Relaxed structures from a DFT study of these cases, among others:
- the reaction 1/2 Br2(g) → Br(surface) on initially bare GaAs(110), after adsorbing 1.5 Br per nm²
- the reaction Br(g) → Br(surface) on initially bare GaAs(110), after adsorbing 1.5 Br per nm²
- the reaction HBr(g) → Br(surface) + 1/2 H2(g) on initially bare GaAs(110), after adsorbing 1.5 Br per nm²
- the removal of one surface atom as GaBr(g) on initially bare GaAs(110), after adsorbing 1.5 Br per nm²
- the removal of one surface atom as Ga(g) on bare GaAs(110)
- the reaction 1/2 Br2(g) → Br(surface) on initially bare GaAs(110), after adsorbing 3.0 Br per nm²
- the reaction Br(g) → Br(surface) on initially bare GaAs(110), after adsorbing 3.0 Br per nm²
- the reaction HBr(g) → Br(surface) + 1/2 H2(g) on initially bare GaAs(110), after adsorbing 3.0 Br per nm²

They can include metastable forms and reference structures, such as a clean host or a free molecule. Learned potentials proposed many of the starting structures, and made any amorphous part.

The starting surface (30 As and 30 Ga atoms), relaxed in r2SCAN+rVV10 with the first 24 atoms held:
60
Lattice="11.9803 0 0 0 11.2952 0 0 0 28" pbc="T T F"
As 1.997 1.584 2
As 5.99 1.583 2.001
As 9.984 1.584 2
As 1.997 7.231 2
As 5.99 7.231 2
As 9.984 7.231 2
Ga 0 0.397 2.671
Ga 3.993 0.396 2.671
Ga 7.987 0.396 2.671
Ga 0 6.044 2.671
Ga 3.993 6.044 2.671
Ga 7.987 6.044 2.671
Ga 1.996 2.787 4.159
Ga 5.99 2.787 4.159
Ga 9.984 2.787 4.159
As 0 4.211 4.239
As 3.993 4.21 4.239
As 7.987 4.21 4.239
Ga 1.997 8.434 4.158
Ga 5.99 8.434 4.159
Ga 9.984 8.434 4.158
As 0 9.858 4.238
As 3.993 9.858 4.238
As 7.987 9.858 4.238
As 1.997 1.432 6.231
As 5.99 1.432 6.231
As 9.983 1.431 6.23
Ga 0 5.646 6.233
Ga 3.994 5.646 6.232
Ga 7.987 5.646 6.232
As 1.997 7.08 6.231
As 5.99 7.08 6.231
As 9.983 7.079 6.23
Ga 0 11.293 6.232
Ga 3.993 11.293 6.232
Ga 7.986 11.293 6.232
As 0 4.21 8.226
As 3.994 4.211 8.226
As 7.987 4.21 8.226
As 0 9.858 8.226
As 3.993 9.858 8.227
As 7.987 9.858 8.226
Ga 1.997 2.788 8.301
Ga 5.99 2.788 8.301
Ga 9.984 2.787 8.3
Ga 1.996 8.436 8.302
Ga 5.99 8.435 8.302
Ga 9.983 8.435 8.301
Ga 0 0.4 9.79
Ga 3.994 0.401 9.79
Ga 7.987 0.4 9.79
Ga -0.001 6.048 9.791
Ga 3.994 6.047 9.791
Ga 7.987 6.047 9.79
As 1.997 1.586 10.46
As 5.991 1.587 10.46
As 9.984 1.587 10.46
As 1.996 7.233 10.46
As 5.99 7.234 10.461
As 9.983 7.235 10.46

The surface at one coverage (30 As, 2 Br and 30 Ga atoms), relaxed in r2SCAN+rVV10 with the first 24 atoms held:
62
Lattice="11.9803 0 0 0 11.2952 0 0 0 28" pbc="T T F"
As 1.997 1.584 2
As 5.99 1.583 2.001
As 9.984 1.584 2
As 1.997 7.231 2
As 5.99 7.231 2
As 9.984 7.231 2
Ga 0 0.397 2.671
Ga 3.993 0.396 2.671
Ga 7.987 0.396 2.671
Ga 0 6.044 2.671
Ga 3.993 6.044 2.671
Ga 7.987 6.044 2.671
Ga 1.996 2.787 4.159
Ga 5.99 2.787 4.159
Ga 9.984 2.787 4.159
As 0 4.211 4.239
As 3.993 4.21 4.239
As 7.987 4.21 4.239
Ga 1.997 8.434 4.158
Ga 5.99 8.434 4.159
Ga 9.984 8.434 4.158
As 0 9.858 4.238
As 3.993 9.858 4.238
As 7.987 9.858 4.238
As 1.989 1.39 6.178
As 5.998 1.421 6.231
As 9.982 1.426 6.228
Ga 7.989 5.644 6.234
Ga 3.997 5.663 6.228
Ga 11.974 5.66 6.233
As 1.994 7.096 6.246
As 5.999 7.084 6.228
As 9.978 7.091 6.237
Ga 4.009 11.288 6.227
Ga 7.995 11.278 6.247
Ga 11.956 11.272 6.252
Ga 1.985 2.861 8.119
As 4.004 4.212 8.209
As 7.995 4.194 8.214
As 11.956 4.222 8.226
As 3.998 9.833 8.212
Ga 9.984 2.749 8.311
Ga 5.995 2.785 8.289
Ga 1.958 8.435 8.346
Ga 6.012 8.416 8.313
Ga 10.007 8.43 8.327
As 7.999 9.865 8.261
As 11.976 9.905 8.269
Ga 4.188 0.332 9.79
Ga 8.01 0.414 9.834
Ga 0.008 6.039 9.827
Ga 3.977 6.024 9.8
Ga 7.992 6.025 9.784
As 1.961 1.323 10.038
Ga 11.743 0.048 10.254
As 6.03 1.64 10.507
As 9.95 1.657 10.499
As 2.006 7.225 10.491
As 5.988 7.201 10.459
As 9.974 7.212 10.479
Br 2.138 2.94 11.751
Br 0.044 10.102 12.202

The surface at one coverage (30 As, 4 Br and 30 Ga atoms), relaxed in r2SCAN+rVV10 with the first 24 atoms held:
64
Lattice="11.9803 0 0 0 11.2952 0 0 0 28" pbc="T T F"
As 1.997 1.584 2
As 5.99 1.583 2.001
As 9.984 1.584 2
As 1.997 7.231 2
As 5.99 7.231 2
As 9.984 7.231 2
Ga 0 0.397 2.671
Ga 3.993 0.396 2.671
Ga 7.987 0.396 2.671
Ga 0 6.044 2.671
Ga 3.993 6.044 2.671
Ga 7.987 6.044 2.671
Ga 1.996 2.787 4.159
Ga 5.99 2.787 4.159
Ga 9.984 2.787 4.159
As 0 4.211 4.239
As 3.993 4.21 4.239
As 7.987 4.21 4.239
Ga 1.997 8.434 4.158
Ga 5.99 8.434 4.159
Ga 9.984 8.434 4.158
As 0 9.858 4.238
As 3.993 9.858 4.238
As 7.987 9.858 4.238
As 2.011 7.002 6.139
Ga 0.02 0.027 6.229
Ga 4.015 0 6.241
As 2.017 1.435 6.238
As 9.97 1.405 6.202
As 5.99 1.451 6.239
Ga 7.983 5.646 6.24
As 5.988 7.074 6.238
As 9.98 7.078 6.24
Ga 4.019 5.607 6.251
Ga 11.959 5.625 6.252
Ga 7.957 11.282 6.253
Ga 2.007 8.466 8.047
Ga 9.975 2.91 8.115
As 11.958 9.833 8.155
As 4.013 9.887 8.229
As 8.007 9.874 8.235
Ga 5.96 2.758 8.343
As 0.021 4.231 8.259
As 3.941 4.196 8.273
As 7.943 4.234 8.261
Ga 6.006 8.447 8.296
Ga 9.968 8.378 8.347
Ga 1.938 2.698 8.359
Ga 4.145 6.036 9.834
Ga 8.022 6.066 9.853
Ga 4.054 0.281 10.031
Br 9.941 1.452 10.131
As 1.943 7.12 10.097
Ga 0.971 10.769 10.124
Ga 7.749 0.038 10.169
Ga 11.81 5.704 10.21
As 2.034 1.551 10.528
As 5.994 1.637 10.504
As 6.047 7.292 10.514
As 9.993 7.265 10.519
As 1.562 8.901 11.752
Br 0.119 4.402 12.126
Br 3.809 9.797 12.051
Br 8.185 10.167 12.134

The surface at one coverage (30 As, 4 Br and 30 Ga atoms), relaxed in r2SCAN+rVV10 with the first 24 atoms held:
64
Lattice="11.9803 0 0 0 11.2952 0 0 0 28" pbc="T T F"
As 1.997 1.584 2
As 5.99 1.583 2.001
As 9.984 1.584 2
As 1.997 7.231 2
As 5.99 7.231 2
As 9.984 7.231 2
Ga 0 0.397 2.671
Ga 3.993 0.396 2.671
Ga 7.987 0.396 2.671
Ga 0 6.044 2.671
Ga 3.993 6.044 2.671
Ga 7.987 6.044 2.671
Ga 1.996 2.787 4.159
Ga 5.99 2.787 4.159
Ga 9.984 2.787 4.159
As 0 4.211 4.239
As 3.993 4.21 4.239
As 7.987 4.21 4.239
Ga 1.997 8.434 4.158
Ga 5.99 8.434 4.159
Ga 9.984 8.434 4.158
As 0 9.858 4.238
As 3.993 9.858 4.238
As 7.987 9.858 4.238
Ga 7.964 0.045 6.205
Ga 11.96 -0.001 6.227
As 2.013 1.369 6.161
As 5.968 1.45 6.238
Ga 4.016 5.626 6.249
As 9.976 7.043 6.212
As 2.018 7.065 6.215
As 5.992 7.079 6.226
As 9.982 1.461 6.254
Ga 7.965 5.628 6.253
Ga 0.027 5.653 6.264
Ga 4.006 11.248 6.25
Ga 2.078 2.779 8.126
Ga 9.89 8.598 8.082
As 0.096 4.187 8.235
As 4.032 4.246 8.25
As 0.002 9.822 8.208
As 3.932 9.786 8.242
As 7.882 9.917 8.184
Ga 6.026 2.822 8.304
Ga 10.017 2.82 8.348
As 8.023 4.269 8.271
Ga 1.937 8.287 8.344
Ga 5.95 8.369 8.33
Ga 4.164 0.335 9.768
Ga 11.86 0.344 9.765
Ga 8.009 0.419 9.791
Ga 4.006 5.884 10.095
As 2.015 1.425 10.206
Ga 7.692 5.728 10.215
Br 9.697 7.428 10.22
As 6.037 1.619 10.493
As 9.989 1.606 10.522
As 0.272 5.237 10.454
As 1.92 7.061 10.451
As 5.923 7.307 10.503
Ga 1.629 3.483 11.559
Br 3.912 4.305 12.073
Br 8.257 4.535 12.121
Br 0.713 2.865 13.587

A gas (1 As and 3 Br atoms), relaxed in r2SCAN+rVV10:
4
pbc="F F F"
As 0.006 -0.007 -0.805
Br 2.075 -0.033 0.285
Br -1.009 1.819 0.247
Br -1.072 -1.78 0.273

The surface at one coverage (30 As, 6 Br and 30 Ga atoms), relaxed in r2SCAN+rVV10 with the first 24 atoms held:
66
Lattice="11.9803 0 0 0 11.2952 0 0 0 28" pbc="T T F"
As 1.997 1.584 2
As 5.99 1.583 2.001
As 9.984 1.584 2
As 1.997 7.231 2
As 5.99 7.231 2
As 9.984 7.231 2
Ga 0 0.397 2.671
Ga 3.993 0.396 2.671
Ga 7.987 0.396 2.671
Ga 0 6.044 2.671
Ga 3.993 6.044 2.671
Ga 7.987 6.044 2.671
Ga 1.996 2.787 4.159
Ga 5.99 2.787 4.159
Ga 9.984 2.787 4.159
As 0 4.211 4.239
As 3.993 4.21 4.239
As 7.987 4.21 4.239
Ga 1.997 8.434 4.158
Ga 5.99 8.434 4.159
Ga 9.984 8.434 4.158
As 0 9.858 4.238
As 3.993 9.858 4.238
As 7.987 9.858 4.238
As 1.997 1.313 6.121
As 5.99 1.313 6.122
As 9.984 1.313 6.121
Ga 0 5.715 6.247
Ga 3.994 5.714 6.247
Ga 7.987 5.714 6.247
As 1.997 7.133 6.254
As 5.99 7.133 6.254
As 9.984 7.133 6.254
Ga 0 11.215 6.273
Ga 3.993 11.216 6.273
Ga 7.987 11.216 6.273
Ga 1.997 2.773 8.009
Ga 5.99 2.773 8.009
Ga 9.984 2.773 8.009
As 0 4.161 8.112
As 3.993 4.161 8.112
As 7.987 4.161 8.112
Ga 1.996 8.528 8.297
Ga 5.99 8.528 8.297
Ga 9.983 8.528 8.297
As 0 9.956 8.381
As 3.993 9.956 8.381
As 7.986 9.956 8.381
As 1.997 1.615 10.16
As 5.99 1.615 10.16
As 9.984 1.615 10.16
Br 1.997 7.02 10.157
Br 5.989 7.02 10.157
Br 9.982 7.02 10.157
Ga 0 0.182 10.372
Ga 3.993 0.182 10.372
Ga 7.987 0.182 10.372
Ga 0.001 4.382 10.535
Ga 3.995 4.382 10.535
Ga 7.988 4.382 10.535
As 1.998 3.524 11.736
As 5.991 3.524 11.737
As 9.985 3.524 11.736
Br 0.001 10.211 12.282
Br 3.993 10.211 12.282
Br 7.987 10.211 12.282

The surface at one coverage (30 As, 8 Br and 30 Ga atoms), relaxed in r2SCAN+rVV10 with the first 24 atoms held:
68
Lattice="11.9803 0 0 0 11.2952 0 0 0 28" pbc="T T F"
As 1.997 1.584 2
As 5.99 1.583 2.001
As 9.984 1.584 2
As 1.997 7.231 2
As 5.99 7.231 2
As 9.984 7.231 2
Ga 0 0.397 2.671
Ga 3.993 0.396 2.671
Ga 7.987 0.396 2.671
Ga 0 6.044 2.671
Ga 3.993 6.044 2.671
Ga 7.987 6.044 2.671
Ga 1.996 2.787 4.159
Ga 5.99 2.787 4.159
Ga 9.984 2.787 4.159
As 0 4.211 4.239
As 3.993 4.21 4.239
As 7.987 4.21 4.239
Ga 1.997 8.434 4.158
Ga 5.99 8.434 4.159
Ga 9.984 8.434 4.158
As 0 9.858 4.238
As 3.993 9.858 4.238
As 7.987 9.858 4.238
As 2.034 1.355 6.137
As 2.034 7.002 6.137
Ga 7.945 0.017 6.237
As 5.972 1.44 6.231
As 9.978 1.428 6.226
Ga 7.945 5.665 6.237
As 5.972 7.088 6.231
As 9.977 7.076 6.226
Ga 0.006 0.013 6.256
Ga 4.034 5.581 6.269
Ga 0.005 5.661 6.257
Ga 4.034 11.228 6.269
Ga 2.009 2.692 8.131
Ga 9.929 2.974 8.124
Ga 2.009 8.34 8.131
Ga 9.929 8.622 8.124
As 0.082 4.193 8.243
As 7.915 4.293 8.233
As 0.082 9.841 8.243
As 7.915 9.941 8.233
Ga 5.989 2.718 8.344
As 3.992 4.167 8.261
Ga 5.989 8.366 8.344
As 3.992 9.814 8.261
Ga 4.16 0.119 10.122
As 2.01 1.3 10.15
Ga 4.16 5.767 10.122
As 2.01 6.948 10.15
Ga 7.76 0.066 10.227
Br 9.784 1.705 10.182
Ga 7.76 5.714 10.227
Br 9.784 7.352 10.182
As 5.982 1.635 10.532
As 0.279 5.201 10.487
As 5.983 7.283 10.532
As 0.279 10.849 10.487
Ga 1.579 3.338 11.538
Ga 1.579 8.985 11.538
Br 3.836 4.27 12.104
Br 8.368 4.568 12.134
Br 3.835 9.918 12.104
Br 8.368 10.216 12.134
Br 0.571 2.757 13.517
Br 0.571 8.404 13.516

The surface at one coverage (30 As, 12 Br and 30 Ga atoms), relaxed in r2SCAN+rVV10 with the first 24 atoms held:
72
Lattice="11.9803 0 0 0 11.2952 0 0 0 28" pbc="T T F"
As 1.997 1.584 2
As 5.99 1.583 2.001
As 9.984 1.584 2
As 1.997 7.231 2
As 5.99 7.231 2
As 9.984 7.231 2
Ga 0 0.397 2.671
Ga 3.993 0.396 2.671
Ga 7.987 0.396 2.671
Ga 0 6.044 2.671
Ga 3.993 6.044 2.671
Ga 7.987 6.044 2.671
Ga 1.996 2.787 4.159
Ga 5.99 2.787 4.159
Ga 9.984 2.787 4.159
As 0 4.211 4.239
As 3.993 4.21 4.239
As 7.987 4.21 4.239
Ga 1.997 8.434 4.158
Ga 5.99 8.434 4.159
Ga 9.984 8.434 4.158
As 0 9.858 4.238
As 3.993 9.858 4.238
As 7.987 9.858 4.238
Ga 3.99 0.016 6.223
Ga 7.995 0.009 6.245
As 1.962 1.376 6.195
As 5.992 1.416 6.195
As 10.015 1.381 6.193
Ga 3.99 5.665 6.223
Ga 7.998 5.673 6.218
As 1.964 7.029 6.203
As 10.015 7.046 6.198
As 5.992 7.073 6.195
Ga 11.971 5.518 6.365
Ga 11.974 11.163 6.356
Ga 1.856 2.931 8.057
Ga 10.084 2.912 8.079
Ga 1.866 8.594 8.063
Ga 10.071 8.591 8.08
Ga 6.026 2.842 8.163
As 3.972 4.199 8.169
As 8.012 4.242 8.171
Ga 6.027 8.512 8.155
As 3.982 9.874 8.188
As 8.003 9.926 8.252
As 11.964 4.362 8.547
As 11.969 10.023 8.54
Ga 4.089 5.727 10.028
Ga 4.129 0.118 10.051
Br 9.932 1.416 10.136
Br 9.936 7.069 10.098
Br 2.08 1.454 10.188
Ga 7.922 5.564 10.21
Br 2.071 7.101 10.183
As 6.028 7.141 10.169
As 6.038 1.579 10.251
Ga 7.887 11.258 10.334
As 8.37 4.151 12.112
Br 3.958 4.451 12.078
Ga 6.152 8.614 12.129
Br 4.005 10.069 12.06
Ga 6.178 3.129 12.217
As 8.305 9.709 12.169
Br 10.888 5.86 13.693
As 8.519 6.024 13.729
Br 9.53 1.208 14.058
Br 5.529 1.942 14.092
Br 5.48 7.543 14.077
As 7.918 10.811 14.354
Br 9.205 9.18 15.49
Br 8.002 4.84 15.678

The surface at one coverage (30 As, 12 Br and 30 Ga atoms), relaxed in r2SCAN+rVV10 with the first 24 atoms held:
72
Lattice="11.9803 0 0 0 11.2952 0 0 0 28" pbc="T T F"
As 1.997 1.584 2
As 5.99 1.583 2.001
As 9.984 1.584 2
As 1.997 7.231 2
As 5.99 7.231 2
As 9.984 7.231 2
Ga 0 0.397 2.671
Ga 3.993 0.396 2.671
Ga 7.987 0.396 2.671
Ga 0 6.044 2.671
Ga 3.993 6.044 2.671
Ga 7.987 6.044 2.671
Ga 1.996 2.787 4.159
Ga 5.99 2.787 4.159
Ga 9.984 2.787 4.159
As 0 4.211 4.239
As 3.993 4.21 4.239
As 7.987 4.21 4.239
Ga 1.997 8.434 4.158
Ga 5.99 8.434 4.159
Ga 9.984 8.434 4.158
As 0 9.858 4.238
As 3.993 9.858 4.238
As 7.987 9.858 4.238
Ga 4 0.023 6.219
Ga 7.978 0.025 6.221
As 1.968 1.382 6.199
As 5.987 1.444 6.224
As 10.009 1.39 6.196
Ga 3.991 5.647 6.244
Ga 7.989 5.654 6.239
As 1.972 7.028 6.193
As 10.015 7.024 6.189
As 5.991 7.062 6.201
Ga 11.977 11.179 6.35
Ga 0.006 5.517 6.351
Ga 10.099 2.968 8.049
Ga 1.867 8.597 8.045
Ga 10.108 8.585 8.046
Ga 1.869 2.922 8.082
As 3.98 4.189 8.207
As 7.983 4.216 8.204
Ga 5.993 8.509 8.158
As 3.974 9.875 8.181
As 8.016 9.883 8.193
Ga 6 2.757 8.302
As 0.005 4.385 8.532
As 11.975 10.034 8.531
Ga 4.245 0.135 10.014
Ga 7.849 0.16 10.043
Br 9.932 1.488 10.124
Ga 3.999 5.701 10.091
Br 2.013 7.127 10.137
Br 9.947 7.075 10.093
Br 2.124 1.411 10.174
Ga 7.909 5.631 10.168
As 5.967 7.134 10.192
As 6.022 1.671 10.493
Br 3.945 9.993 12.065
As 7.913 10.009 12.091
Br 0.014 3.938 12.238
Br 3.841 4.527 12.181
Br 8.121 4.577 12.199
Ga 5.965 8.519 12.208
As 10.766 11.007 13.082
As 9.705 8.793 13.206
Ga 1.64 4.885 13.556
Br 1.445 7.153 13.831
Br 5.766 7.493 14.232
As 8.635 10.717 14.299
Br 0.243 10.749 14.914
Br 2.31 3.654 15.352

The surface at one coverage (30 As, 16 Br and 30 Ga atoms), relaxed in r2SCAN+rVV10 with the first 24 atoms held:
76
Lattice="11.9803 0 0 0 11.2952 0 0 0 28" pbc="T T F"
As 1.997 1.584 2
As 5.99 1.583 2.001
As 9.984 1.584 2
As 1.997 7.231 2
As 5.99 7.231 2
As 9.984 7.231 2
Ga 0 0.397 2.671
Ga 3.993 0.396 2.671
Ga 7.987 0.396 2.671
Ga 0 6.044 2.671
Ga 3.993 6.044 2.671
Ga 7.987 6.044 2.671
Ga 1.996 2.787 4.159
Ga 5.99 2.787 4.159
Ga 9.984 2.787 4.159
As 0 4.211 4.239
As 3.993 4.21 4.239
As 7.987 4.21 4.239
Ga 1.997 8.434 4.158
Ga 5.99 8.434 4.159
Ga 9.984 8.434 4.158
As 0 9.858 4.238
As 3.993 9.858 4.238
As 7.987 9.858 4.238
Ga 4.112 0.066 6.144
Ga 0.079 0.043 6.195
Ga 8.169 0.077 6.155
As 2.086 1.419 6.192
As 6.127 1.398 6.165
Ga 11.935 5.633 6.182
Ga 3.895 5.682 6.235
As 9.89 7.046 6.228
As 5.927 7.06 6.228
As 10.123 1.528 6.274
Ga 7.94 5.561 6.292
As 1.887 7.109 6.31
Ga 6.283 2.803 8.129
Ga 2.068 2.932 8.091
As 4.192 4.114 8.103
Ga 10.098 3.124 8.218
Br 0.242 10.166 8.22
As 0.208 4.458 8.295
Br 4.196 10.204 8.281
Br 8.361 10.208 8.298
As 8.056 4.399 8.403
Ga 9.502 7.828 8.549
Ga 5.375 7.97 8.452
Ga 1.122 6.981 8.78
As 3.431 7.194 9.772
As 7.336 7.551 9.9
Br 6.134 1.494 10.028
Br 2.093 1.621 10.154
As 11.282 7.813 10.23
Br 10.236 1.785 10.323
As 4.147 4.973 10.391
As 10.518 5.545 10.912
As 6.548 5.443 10.956
Ga 0.257 2.469 11.708
Br 4.444 10.456 11.933
As 0.678 4.854 11.963
Ga 3.756 8.262 11.983
Ga 7.775 8.161 12.317
As 5.694 6.959 12.795
Br 8.474 10.277 12.78
As 9.524 6.424 13.016
Br 7.256 2.713 13.096
Br 1.756 8.068 13.138
Br 0.383 0.764 13.219
Ga 8.426 4.464 13.96
Ga 11.653 5.445 14.128
Br 3.685 4.074 14.416
Ga 5.023 5.889 14.877
Br 10.376 3.449 15.035
Br 7.177 5.196 15.945
Br 0.436 6.37 16.054
Br 4.279 7.474 16.337

The surface at one coverage (30 As, 16 Br and 30 Ga atoms), relaxed in r2SCAN+rVV10 with the first 24 atoms held:
76
Lattice="11.9803 0 0 0 11.2952 0 0 0 28" pbc="T T F"
As 1.997 1.584 2
As 5.99 1.583 2.001
As 9.984 1.584 2
As 1.997 7.231 2
As 5.99 7.231 2
As 9.984 7.231 2
Ga 0 0.397 2.671
Ga 3.993 0.396 2.671
Ga 7.987 0.396 2.671
Ga 0 6.044 2.671
Ga 3.993 6.044 2.671
Ga 7.987 6.044 2.671
Ga 1.996 2.787 4.159
Ga 5.99 2.787 4.159
Ga 9.984 2.787 4.159
As 0 4.211 4.239
As 3.993 4.21 4.239
As 7.987 4.21 4.239
Ga 1.997 8.434 4.158
Ga 5.99 8.434 4.159
Ga 9.984 8.434 4.158
As 0 9.858 4.238
As 3.993 9.858 4.238
As 7.987 9.858 4.238
Ga 3.996 0.024 6.217
Ga 7.983 0.02 6.234
As 1.97 1.394 6.194
As 5.99 1.441 6.223
As 10.005 1.396 6.206
Ga 3.994 5.651 6.238
Ga 7.987 5.652 6.241
As 1.968 7.019 6.198
As 10.013 7.022 6.194
As 5.992 7.064 6.198
Ga 0 11.195 6.324
Ga 11.977 5.511 6.355
Ga 1.869 2.94 8.072
Ga 10.086 2.948 8.087
Ga 1.876 8.58 8.057
Ga 10.108 8.578 8.055
As 3.983 4.201 8.202
As 7.985 4.231 8.221
Ga 5.995 8.501 8.161
As 3.972 9.869 8.175
As 8.021 9.87 8.206
Ga 6.004 2.769 8.289
As 11.973 4.384 8.537
As 0.003 10.031 8.481
Ga 4.202 0.141 10.001
Ga 7.84 0.081 10.1
Br 2.1 1.449 10.125
Ga 4.009 5.702 10.097
Br 9.886 1.485 10.167
Ga 7.904 5.652 10.189
Br 2.019 7.112 10.195
As 5.967 7.158 10.21
Br 9.898 7.161 10.168
As 6.013 1.636 10.457
Br 11.9 10.205 11.734
Br 3.848 10.009 12.025
Br 4.019 4.403 12.131
Br 8.166 4.558 12.199
Ga 5.893 8.595 12.203
Br 0.107 4.29 12.302
As 7.775 10.181 12.352
As 9.377 8.628 13.533
As 7.011 0.89 13.649
Ga 1.933 3.798 13.585
Br 2.375 1.563 13.906
As 11.374 10.011 14.03
Br 5.477 7.396 14.101
Br 9.177 1.358 14.477
Br 0.556 8.022 14.528
Br 2.348 5.095 15.416
Br 5.888 11.217 15.446
Br 8.684 8.775 15.76

The surface at one coverage (30 As, 18 Br and 30 Ga atoms), relaxed in r2SCAN+rVV10 with the first 24 atoms held:
78
Lattice="11.9803 0 0 0 11.2952 0 0 0 28" pbc="T T F"
As 1.997 1.584 2
As 5.99 1.583 2.001
As 9.984 1.584 2
As 1.997 7.231 2
As 5.99 7.231 2
As 9.984 7.231 2
Ga 0 0.397 2.671
Ga 3.993 0.396 2.671
Ga 7.987 0.396 2.671
Ga 0 6.044 2.671
Ga 3.993 6.044 2.671
Ga 7.987 6.044 2.671
Ga 1.996 2.787 4.159
Ga 5.99 2.787 4.159
Ga 9.984 2.787 4.159
As 0 4.211 4.239
As 3.993 4.21 4.239
As 7.987 4.21 4.239
Ga 1.997 8.434 4.158
Ga 5.99 8.434 4.159
Ga 9.984 8.434 4.158
As 0 9.858 4.238
As 3.993 9.858 4.238
As 7.987 9.858 4.238
As 9.992 1.292 6.104
As 9.989 6.93 6.102
Ga 0.073 0.006 6.247
As 5.948 1.387 6.221
As 2.017 1.475 6.221
Ga 0.077 5.664 6.24
As 5.94 7.02 6.17
As 2.019 7.137 6.247
Ga 3.934 5.575 6.31
Ga 7.941 5.622 6.282
Ga 3.941 11.227 6.311
Ga 7.949 11.281 6.276
Ga 10.1 2.793 7.919
Ga 10.129 8.482 7.87
Ga 5.776 2.995 8.05
Ga 5.771 8.65 7.952
Ga 2.157 2.9 8.24
As 8.011 4.037 8.199
As 0.024 4.238 8.22
As 8.012 9.674 8.15
Ga 2.145 8.598 8.268
As 0.013 9.941 8.26
As 3.973 4.5 8.486
As 3.999 10.165 8.482
Br 5.939 7.213 9.991
Br 2.084 1.505 10.109
Br 2.174 7.185 10.149
Br 10.379 1.805 10.21
Ga 10.813 4.944 10.23
Br 10.527 7.453 10.169
Ga 10.791 10.545 10.346
Br 5.888 1.883 10.427
As 8.34 5.018 10.411
As 8.276 10.522 10.413
As 7.414 8.507 11.647
As 7.576 3.213 11.947
As 5.375 9.876 12.071
As 5.276 4.18 12.198
Br 0.327 4.746 12.159
Br 0.135 10.21 12.187
Br 3.201 0.872 13.544
Ga 4.37 8.277 13.607
Br 8.844 4.971 13.699
Br 5.713 6.1 13.794
Br 8.756 9.832 13.944
Br 10.812 1.735 14.055
Ga 4.542 2.687 14.073
Ga 10.992 3.99 14.134
Br 2.25 7.659 14.099
Ga 6.507 10.559 14.09
Br 6.65 1.482 15.006
Br 5.395 9.166 15.788
Br 3.784 3.781 15.936
Br 11.908 5.096 15.883

The surface at one coverage (30 As, 18 Br and 30 Ga atoms), relaxed in r2SCAN+rVV10 with the first 24 atoms held:
78
Lattice="11.9803 0 0 0 11.2952 0 0 0 28" pbc="T T F"
As 1.997 1.584 2
As 5.99 1.583 2.001
As 9.984 1.584 2
As 1.997 7.231 2
As 5.99 7.231 2
As 9.984 7.231 2
Ga 0 0.397 2.671
Ga 3.993 0.396 2.671
Ga 7.987 0.396 2.671
Ga 0 6.044 2.671
Ga 3.993 6.044 2.671
Ga 7.987 6.044 2.671
Ga 1.996 2.787 4.159
Ga 5.99 2.787 4.159
Ga 9.984 2.787 4.159
As 0 4.211 4.239
As 3.993 4.21 4.239
As 7.987 4.21 4.239
Ga 1.997 8.434 4.158
Ga 5.99 8.434 4.159
Ga 9.984 8.434 4.158
As 0 9.858 4.238
As 3.993 9.858 4.238
As 7.987 9.858 4.238
Ga 0.085 0.025 6.174
Ga 4.178 0.082 6.167
Ga 8.104 0.084 6.161
As 2.095 1.377 6.187
As 6.139 1.52 6.239
As 10.099 1.478 6.25
Ga 7.963 5.577 6.225
Ga 3.94 5.692 6.223
As 1.866 7.025 6.208
As 5.947 7.07 6.244
Ga 11.854 5.577 6.254
As 9.89 7.079 6.272
Ga 1.976 2.914 8.041
As 4.076 4.134 8.093
Ga 10.123 3.034 8.18
Br 8.289 10.213 8.18
Ga 6.23 2.943 8.286
Br 0.394 10.073 8.293
Br 4.36 10.24 8.297
As 0.119 4.409 8.363
As 8.165 4.475 8.381
Ga 1.412 7.726 8.526
Ga 5.619 7.927 8.549
Ga 9.118 7.08 8.707
As 3.503 7.411 9.778
As 11.306 7.024 9.917
Br 10.356 1.411 10.064
Br 2.177 1.727 10.188
Br 6.181 1.72 10.243
As 7.417 8.04 10.213
As 4.031 5.128 10.296
As 10.488 5.077 11.234
Br 10.925 8.948 11.244
Ga 2.153 3.963 11.405
As 7.093 5.938 11.513
Ga 3.71 8.194 12.128
Br 3.974 10.469 12.074
Ga 11.139 2.136 12.405
As 0.201 4.296 12.806
As 9.158 6.401 12.867
Br 8.812 2.302 13.144
Br 1.778 7.341 13.109
Br 0.124 0.244 13.233
Br 3.77 3.178 13.234
As 5.599 7.002 13.159
Br 7.861 10.033 13.352
Ga 8.831 4.521 14.388
Ga 4.693 5.157 14.432
Ga 6.688 8.619 14.763
Br 6.629 3.935 15.373
Br 4.859 9.499 15.828
Br 10.32 4.149 16.082
Br 8.089 7.368 16.13
Br 3.332 5.497 16.21
